GaAl$_3$Ge$_4$Se$_4$ (space group C2/m) by rVV10 => total-energy difference E − E(ordered Pm) -1.207 meV atom⁻¹, G$_{Hill}$ 20.26 GPa, Young's modulus E in the Hill approximation 51.17 GPa, maximum phonon frequency at Γ (simulation cell) 377.2 1/cm, Poisson's ratio from the Hill-averaged bulk and shear moduli 0.263
MgAgCaSr (space group P2$_1$/m) by PET-MAD-S 1.6 (machine-learned potential) => total-energy difference E − E(ordered Pm) -26.76 meV atom⁻¹